With rVV10, we obtain for Hf5Sn3 (space group P63/mcm) a formation energy per atom of -0.29 eV per atom.